formula & case & functional & remark & permeation barrier (highest point on the lowest-barrier path through the glass, relative to the free gas) [eV] & overall diffusion barrier along the optimal minimum-energy path (MEP) through the glass, referenced to the lowest-energy site [eV] \\
\hline
densified a-SiO$_2$ & one CO2 molecule, at the bottleneck of one simulation cell, within a ring of 8 Si and 8 O, centered 1.85 Å from the nearest atom of the unperturbed glass, shortest contact C···O 2.39 Å & r2SCAN on r2SCAN+rVV10 geometries & not checked against measurements; the glass is a bond-switching model & 2.43 & 2.15 \\